r²SCAN+rVV10 run on MoSiP2S [P3m1] finished: formation energy = -0.51 eV per atom